TlFeOF2 (P4/mmm, #123) / r2SCAN meta-GGA / vertical energy gap from the conduction band edge to the next band up: 0.50 eV / DOS effective mass md* for holes: 3.39 m₀ / mh* along the lightest direction: 1.11 m₀ / maximum eigenvalue of the hole effective-mass tensor: 2.18 m₀ / separation ΔE between the top valence band and the next lower band at the hole band edge: 0.03 eV / minimum energy separation to the next conduction band for states near the CBM: 0.50 eV